Simulation summary

Calculations on the gas-phase dipolar dissociation e⁻ + YCl₃(py) → YCl₃⁻ + py⁺ + e⁻ (py: pyridine) with r2SCAN-D4//ωB97X-D3(BJ) (remark: not checked against measurements) yield a 0 K thermochemical limit for the reaction of 8.85 eV. With PBE0-D3(BJ)//ωB97X-D3(BJ), we obtain for the gas-phase dissociative electron attachment e⁻ + BBr3(NHMe2) → BBr2(NHMe2)⁻ + Br (remark: not checked against measurements) a 0 K thermochemical limit for the reaction of 3.82 eV. Calculations on the gas-phase dissociative electron attachment e⁻ + P(OH)(OiPr)2 → P(OiPr)2⁻ + OH with PBE0-D3(BJ)//ωB97X-D3(BJ) (remark: not checked against measurements) yield a 0 K thermochemical limit for the reaction of 3.79 eV. Calculations on the gas-phase dissociative ionization e⁻ + Sb(SiMe3)Cl2 → SbCl2⁺ + SiMe3 + 2 e⁻ with B2GP-PLYP-D3(BJ)//ωB97X-D3(BJ) (remark: not checked against measurements) yield a 0 K thermochemical limit for the reaction of 10.87 eV. Calculations on the gas-phase dissociative electron attachment e⁻ + AuMe(PF3) → Au(PF3) + CH3⁻ with CCSD(T)//ωB97X-D3(BJ) (remark: not checked against measurements) yield a 0 K thermochemical limit for the reaction of 3.28 eV. Calculations on the gas-phase ion-pair formation e⁻ + GaMe(Me-amd) → Ga(Me-amd)⁺ + CH3⁻ + e⁻ (Me-amd: N,N'-dimethylacetamidinato) with CCSD(T)//ωB97X-D3(BJ) (remark: not checked against measurements) yield a 0 K thermochemical limit for the reaction of 8.57 eV. With B2GP-PLYP-D3(BJ)//ωB97X-D3(BJ), we obtain for the gas-phase dissociative electron attachment e⁻ + BCl2(hfac) → BCl2 + hfac⁻ (hfac: hexafluoroacetylacetonato) (remark: not checked against measurements) a 0 K thermochemical limit for the reaction of 1.41 eV. With B2GP-PLYP-D3(BJ)//ωB97X-D3(BJ), we obtain for the gas-phase ion-pair formation e⁻ + YCl2(NHtBu) → YCl(NHtBu)⁺ (rearranged) + Cl⁻ + e⁻ (remark: not checked against measurements) a 0 K thermochemical limit for the reaction of 7.41 eV. Calculations on the gas-phase ion-pair formation e⁻ + GaCp3 → GaCp2⁺ + Cp⁻ + e⁻ with B2GP-PLYP-D3(BJ)//ωB97X-D3(BJ) (remark: not checked against measurements) yield a 0 K thermochemical limit for the reaction of 6.59 eV. With r2SCAN-D4//ωB97X-D3(BJ), we obtain for the gas-phase ion-pair formation e⁻ + Ti(tBu)(OMe)3 → Ti(OMe)3⁻ + tBu⁺ + e⁻ (remark: not checked against measurements) a 0 K thermochemical limit for the reaction of 8.86 eV. Calculations on the gas-phase dissociative ionization e⁻ + CrO2(OEt)2 → CrO(OEt)2 + O⁺ + 2 e⁻ with B2GP-PLYP-D3(BJ)//ωB97X-D3(BJ) (remark: not checked against measurements; the double hybrid and the other functionals disagree; spin-contaminated) yield a 0 K thermochemical limit for the reaction of 20.12 eV. Calculations on the gas-phase dissociative ionization e⁻ + TiCl3(dmp) → TiCl3⁺ + dmp + 2 e⁻ (dmp: 3-dimethylaminopropyl) with r2SCAN-D4//ωB97X-D3(BJ) (remark: not checked against measurements) yield a 0 K thermochemical limit for the reaction of 11.44 eV.